Formula & Space group & System & Theory & Result \\
\hline
CaAlSi & Imma & - & r²SCAN & D(E) averaged from about 0.2 eV below to about 0.2 eV above E_F 0.345 states/eV per atom; direction-averaged Drude plasma frequency 5.020 eV; (ρλ)_avg over directions 15.34 10⁻¹⁶ Ω m² \\
NbRuPdCu & Pmmm & on the lattice of NbRuNiCu & GGA-PBEsol & D(E) averaged from about 0.2 eV below to about 0.2 eV above E_F 0.265 states/eV per atom; Fermi-surface average of v_F 4.657 10⁵ m/s \\